Calculated properties

HISS predicts that the (100) surface of GaAl4P2As3 (I-4m2) (7.9 Å film) has a VBM depth below vacuum of 6.22 eV. PET-OMat-S (machine-learned potential) predicts that Cu1 Rh3 (I4/mmm, tetragonal) has a C44 of 119.9 GPa, a Hill-averaged Poisson ratio of 0.323, an aggregate compressional wave velocity VP of 5.433 km/s, a polycrystalline transverse sound velocity of 2.776 km/s and a θD from the mean sound velocity of 387.8 K. v2-sregTM gives Al3 Cu1 Ir1 Ni1 (P4mm, tetragonal) an average DOS within approximately ±0.4 eV of the Fermi level of 0.259 states/eV per atom. HSE03 predicts that the Al3 Ni2 Pd1(110) surface (P4/mmm, tetragonal) (4.1 Å thick film) has an average DOS within approximately ±0.2 eV of the Fermi level of 0.450 states/eV per atom. r²SCAN gives a Fe_{Co} center (site 3 of 4) in Co9 Mo1 Ta2 (P4/mmm, tetragonal) (1/36 substitution) an average DOS within approximately ±0.4 eV of the Fermi level of 0.794 states/eV per atom. LDA predicts that Pb substituting for Li in LiAg3Br4 (I-42m) (1 in 4) (remark: doubtful: it includes the strain energy of another functional's geometry) has a substitution energy of 3.40 eV. HSE06 gives Al3 Ga2 P3 Sb2 (Cm, monoclinic) a mixing energy relative to Ga2Al3Sb5 and Ga2Al3P5 in the Cm structure of 35.98 meV/atom. SevenNet-l3i5 (machine-learned potential) predicts that Ni3Pt5Pd6Al2 (C2) has an atomic volume of 14.5 A^3/atom. PET-OMAD-S (machine-learned potential) gives the Ba1 Bi3 Ti1(10-10) surface (P6_3/mmc, hexagonal) (19.5 Å thick film) a surface formation energy of 0.24 J/m^2. r²SCAN predicts that a Cd_{In} center (site 2 of 4) in Al1 As1 In4 Sb4 (P1, triclinic) (1/12 substitution) (remark: doubtful) has a substitution energy of 0.61 eV. rMS-RPBEl predicts that the (110) surface of Rb2Te5 (C2/m) (20.2 Å film) has an electron affinity (EA) of 2.58 eV. GGA-PBEsol predicts that Cd4ZnO5 (R3m) (remark: without LO-TO splitting) has a highest optical phonon frequency at Γ of 528 cm-1. r²SCAN predicts that a Na_{Sr} center in O4 Sr1 Y2 (Cmcm, orthorhombic) (1/4 substitution) has a lattice parameter along the a axis of 3.363 Å, a lattice constant b of 11.19 Å, a length of lattice vector c of 11.01 Å, an avg. dopant–NN distance (6 neighbors) of 2.642 Å and a ΔV/V (per-atom volumes) of -0.493 %. DD-r²SCANH predicts that Zn substituting for Li in LiBaSb (P63/mmc) (1 in 8) (remark: doubtful) has a computed maximum gap around the Fermi energy of 0.888 eV, a net magnetic moment of the simulation cell (spin only) of 0.500 μ_B and a maximum local spin moment of 0.007 μ_B. HSE06+D3(BJ) predicts that As1 P3 (P-1, triclinic) (remark: doubtful: it includes the strain energy of another functional's geometry) has a mixing energy relative to P and As in the Cmce structure of 25.98 meV/atom. r²SCAN predicts that PbFCl-type NdSF has a total magnetic moment per atom of 1.00 μ_B/atom.